Simulation summary

| compound | space group | theory | result |
|---|---|---|---|
| TlCu3S2 | C2/m | r²SCAN | B/G ratio 2.89; longitudinal speed of sound 3.23 km/s; S-wave velocity VS 1.57 km/s; mean sound velocity vm 1.76 km/s; characteristic Debye temperature Θ 201 K; κ_min 0.52 W/mK |
| Sr2Rh5B2 | R-3m | r²SCAN | optical reflectivity R at 450 nm 41 %; optical reflectivity R at 550 nm 50 %; optical reflectivity R at 633 nm 54 %; optical reflectivity R at 650 nm 55 % |